DFT results

Q: What does SevenNet-0 (machine-learned potential) give for rhombohedral CsGeBr3 (space group R3m)?
A: The volume is 39 Å³/atom.

Task: estimate the rev-vdW-DF2 result for a slab cut parallel to the (010) plane of Ti₂SiGe (roughly 7 angstroms thick, using the ordered phase's crystallographic axes, outermost germanium atoms replaced by palladium).
Answer: work function 4.3 eV

Q: What does r2SCAN give for TiNb₂Al₉ (space group C2/m)?
A: The density of states within about 0.4 eV of the Fermi level is 0.262 states/eV per atom.

Task: estimate the PW91 result for TiTaSi₄ (space group Amm2).
Answer: calculated band gap 0.0 eV

Task: estimate the PBE+D3(BJ) result for I_S in 2H-MoSSe (space group P6₃mc) (biaxial ε∥ = +1.5% on (0001), doping level 1/8).
Answer: substitution energy 1.7 eV

Task: estimate the PBE result for a (11-20) film of CdZn (about 9 Å thick, with Ag for the outermost Cd) (remark: doubtful).
Answer: density of states within about 0.2 eV of the Fermi level 0.235 states/eV per atom

Q: What does PBEsol give for Cu₃Al (space group P2₁/m)?
A: The lattice constant a is 4.254 Å, the lattice constant b is 2.729 Å and the lattice constant c is 8.623 Å.

Task: estimate the PBEsol result for a nanosheet of WMoTe₄ (space group Pm) (1 monolayer).
Answer: density of states within about 0.2 eV of the Fermi level 0.184 states/eV per atom

Task: estimate the PBE result for In substituting for Zr in BaSrHfZrO6 (space group P4/mmm) (1 in 4) (remark: doubtful: it includes the strain energy of another functional's geometry).
Answer: substitution energy 7.8 eV

Q: What does vdW-DF-cx give for the (111) surface of PdCd3 (space group Pm-3m) (9.6 Å film) (remark: doubtful)?
A: The density of states within about 0.2 eV of the Fermi level is 0.503 states/eV per atom.

When Mg0.5Zn0.5O (alloy) is measured, the band gap is 4.5 eV (film, metastable solid solution).
Task: estimate the r2SCANh result for Cu_Mg in MgZnO₂ (space group R3̄m) (in-plane biaxial strain of -1.6%, (0001) orientation (pseudocubic {111}), 1-in-7 substitution).
Answer: calculated widest gap near the Fermi level 1.774 eV, calculated gap between filled and empty levels 0.000 eV, net spin moment of the cell 1 μB and largest spin moment on one atom 0.613 μB

Task: estimate the PBEsol result for Ti₃NbCN₃ (space group R3m) (remark: doubtful: it includes the strain energy of another functional's geometry).
Answer: formation energy -1.6 eV/atom